Computed values

NbAl3 [I4/mmm], D022 structure, in shear on (110) along [1-10], other stresses relaxed / DFT (r2SCAN) / length of the most stretched Nb–Al bond at 0% shear strain 2.875 Å / length of the most stretched Nb–Al bond at 1.4% shear strain 2.885 Å / length of the most stretched Nb–Al bond at 3.5% shear strain 2.901 Å / length of the most stretched Nb–Al bond at 7% shear strain 2.930 Å / length of the most stretched Nb–Al bond at 10.5% shear strain 2.962 Å / length of the most stretched Nb–Al bond at 14% shear strain 2.996 Å